Simulation summary

Compound, System, Theory, Remark, Result
"hydroxylated α-Al2O3(0001), with 15.3 bridging OH per nm²", "band of the O-H stretch of hydrogen-bonded OH bonded to two Al (2 modes per cell) at the reacting site before the step O-H* + HfI4 → O-HfI3* + HI, 1.4 nm² cell", GGA-PBEsol, -, mean internuclear distance r of the bonds taking part in the stretch 0.989 angstrom
the gas-phase reaction MoO2Cl → MoOCl + O, -, RPBE//PBE0-D3(BJ), not checked against measurements, reaction enthalpy at 298 K 638.0 kJ/mol